{"formula": "HgAgCs2Br5", "sg": "Cmc2_1", "xc": "r²SCAN+rVV10", "atomic volume [Å³ per atom]": 36}
{"formula": "AuNi2Ti3", "sg": "P-3m1", "xc": "r2SCAN", "density of states at the Fermi level [per eV per atom]": 0.60}
{"formula": "ZnCdMg14O16", "sg": "Pmmm", "xc": "r2SCAN", "linear pressure coefficient of Eg [meV/GPa]": 29.1, "calculated band gap volume deformation potential [eV]": -4.84, "bulk modulus [GPa]": 166}
{"formula": "AgScGe", "sg": "P-6m2", "xc": "r2SCAN", "reflectance at a wavelength of 450 nm [%]": 51, "reflectance at a wavelength of 550 nm [%]": 51, "reflectance at a wavelength of 633 nm [%]": 48, "reflectance at a wavelength of 650 nm [%]": 47}